Simulation summary

r2SCAN meta-GGA predicts that LaNi<sub>2</sub>Ga (Pmma) has a DOS at E<sub>F</sub> of 0.50 per eV per atom. r2SCAN meta-GGA gives A15 Ta<sub>3</sub>Au a N_5d(E<sub>F</sub>) of Ta in states/(eV·Ta atom) of 1.65 and a N_5d(E<sub>F</sub>) of Au in states/(eV·Au atom) of 0.32. r²SCAN + spin-orbit coupling predicts that BaCa<sub>2</sub>Ti<sub>2</sub>O<sub>7</sub> (I4/mmm) has a spin splitting of the valence band of 0.00 meV, a valence-band spin-splitting strength α<sub>v</sub> of 0.00 eV Å, a spin splitting of the conduction band of 0.00 meV and a conduction-band spin-splitting coefficient α of 0.00 eV Å. HSE06 hybrid DFT gives C<sub>12</sub>H<sub>8</sub>MnN<sub>2</sub>O<sub>4</sub> (C2/c) a computed minimum direct band gap of 3.24 eV.